Formula & System & Method & Remark & Net s spin on the atom (in its PAW sphere) [electrons] & Net p spin on the atom (in its PAW sphere) [electrons] \\
\hline
amorphous InGaZnO4 & O atom (neighbours Ga at 1.85 Å (which has 3 O), Ga at 1.89 Å (4 O), In at 2.16 Å (5 O); 3.09 Å from the defect) at an O vacancy (charge +1; the missing O was bonded to 1 In, 1 Ga and 2 Zn; nearest metals Ga at 1.9 Å, Zn at 2.2 Å, Zn at 2.3 Å, In at 2.4 Å and Zn at 3.3 Å) & HSE06 on r2SCAN geometries & a learned potential made the glass; it may ionize in a larger cell; this form is never the stable one in HSE06 & 0.007 & 0.042 \\